Calculated properties

Q: What does r²SCAN give for wz-AlN with a cation-site Fe concentration of 25% (stress-free, one quasi-random Al36Fe12N48 cell) (remark: an electronic state is unsure)?
A: The κ⊥ (static, perpendicular to c, fixed strain) is 9.35 and the low-frequency dielectric constant for E ∥ c, clamped cell is 11.18.

Task: estimate the r2SCAN+rVV10 result for wurtzite GaN with 8.33% Sr and 8.33% Hf on the cation sublattice (stress-free, one quasi-random Ga40Sr4Hf4N48 cell) (remark: not checked against measurements).
Answer: κ⊥ (static, perpendicular to c, fixed strain) 10.71 and low-frequency dielectric constant for E ∥ c, clamped cell 12.52